## a-SiO2 (4.1 OH/nm²), tricarbonyl(trimethylenemethane)ruthenium adsorbed on a full inhibitor layer of 2,2,6,6-tetramethyl-3,5-heptanedione (enol) (bound by Hthd + OH* → C11H19O2* + H2O; 1.4 per nm²), less one molecule per cell,, 1.45 nm² supercell
transition-state theory on optB88-vdW//r²SCAN+rVV10 results
remark: not checked against measurements; one patch of a glass that a learned potential made; the slab has a lower form; with estimated vibrations
Arrhenius activation energy of molecular desorption (250 °C): 0.92 eV
log10 of the rate constant of molecular desorption in s⁻¹ (150 °C): 6.6
log10 of the rate constant of molecular desorption in s⁻¹ (250 °C): 8.7
log10 of the rate constant of molecular desorption in s⁻¹ (350 °C): 10.1

## amorphous Si3N4 surface with 4.3 NH2 nm⁻² and 4.3 NH nm⁻², bis(ethylcyclopentadienyl)ruthenium adsorbed on a full inhibitor layer of butylamine (bound by BuNH2 → C4H11N*; 1.7 per nm²), less one molecule per cell,, 1.16 nm² supercell
transition-state theory on r²SCAN+rVV10 results
remark: not checked against measurements; one patch of a glass that a learned potential made; the slab has a lower form; with estimated vibrations
Arrhenius activation energy of molecular desorption (250 °C): 0.93 eV
log10 of the prefactor of molecular desorption in s⁻¹ (250 °C): 18.2
log10 of the rate constant of molecular desorption in s⁻¹ (150 °C): 7.1
log10 of the rate constant of molecular desorption in s⁻¹ (250 °C): 9.3
log10 of the rate constant of molecular desorption in s⁻¹ (350 °C): 10.7

## a-Al2O3 (7.2 OH/nm²), MoO2Cl2 adsorbed on a full inhibitor layer of pyridine (bound by pyridine → pyridine*; 0.9 per nm²), 1.11 nm² supercell
transition-state theory on rev-vdW-DF2//r²SCAN+rVV10 results
remark: not checked against measurements; one patch of a glass that a learned potential made; the slab has a lower form; with estimated vibrations
Arrhenius activation energy of molecular desorption (400 °C): 1.33 eV
log10 of the rate constant of molecular desorption in s⁻¹ (250 °C): 4.4
log10 of the rate constant of molecular desorption in s⁻¹ (400 °C): 7.3
log10 of the rate constant of molecular desorption in s⁻¹ (550 °C): 9.1

## clean W(110), MoCl5 adsorbed on a full inhibitor layer of isopropanol (bound by iPrOH → C3H7O* + ½ H2; 4.0 per nm²), less one molecule per cell,, 1.48 nm² supercell
transition-state theory on optB88-vdW//r²SCAN+rVV10 results
remark: not checked against measurements; its electronic state is in doubt; with estimated vibrations
Arrhenius activation energy of molecular desorption (400 °C): 4.47 eV
log10 of the rate constant of molecular desorption in s⁻¹ (250 °C): -24.4
log10 of the rate constant of molecular desorption in s⁻¹ (400 °C): -14.8
log10 of the rate constant of molecular desorption in s⁻¹ (550 °C): -8.7

## bare TiN(100), MoF6 adsorbed on a full inhibitor layer of butylphosphonic acid (bound by BuPO3H2 → PC4H10O3* + ½ H2; 5.6 per nm²), less one molecule per cell,, 1.78 nm² cell
transition-state theory on r²SCAN+rVV10 results
remark: not checked against measurements; it binds more strongly between the inhibitors; the adsorbed precursor is ionized, so this holds only at about one per cell; with estimated vibrations
Arrhenius activation energy of molecular desorption (400 °C): 1.54 eV
log10 of the prefactor of molecular desorption in s⁻¹ (400 °C): 15.3
log10 of the rate constant of molecular desorption in s⁻¹ (250 °C): 0.5
log10 of the rate constant of molecular desorption in s⁻¹ (400 °C): 3.8
log10 of the rate constant of molecular desorption in s⁻¹ (550 °C): 5.9

## a-HfO2 (6.7 OH/nm²), bis(ethylcyclopentadienyl)ruthenium adsorbed on a full inhibitor layer of butanethiol (bound by BuSH + OH* → C4H9S* + H2O; 3.3 per nm²), 1.19 nm² supercell
transition-state theory on r²SCAN+rVV10 results
remark: not checked against measurements; one patch of a glass that a learned potential made; with estimated vibrations
Arrhenius activation energy of molecular desorption (250 °C): 0.70 eV
log10 of the prefactor of molecular desorption in s⁻¹ (250 °C): 18.2
log10 of the rate constant of molecular desorption in s⁻¹ (150 °C): 9.9
log10 of the rate constant of molecular desorption in s⁻¹ (250 °C): 11.5
log10 of the rate constant of molecular desorption in s⁻¹ (350 °C): 12.6

## bare Cu(111), MoO2Cl2 adsorbed on a full inhibitor layer of acetylacetone (enol) (bound by Hacac → C5H7O2* + ½ H2; 2.7 per nm²), less one molecule per cell,, 1.48 nm² cell
transition-state theory on rev-vdW-DF2//r²SCAN+rVV10 results
remark: not checked against measurements; with estimated vibrations
Arrhenius activation energy of molecular desorption (400 °C): 1.28 eV
log10 of the rate constant of molecular desorption in s⁻¹ (250 °C): 5.1
log10 of the rate constant of molecular desorption in s⁻¹ (400 °C): 7.8
log10 of the rate constant of molecular desorption in s⁻¹ (550 °C): 9.6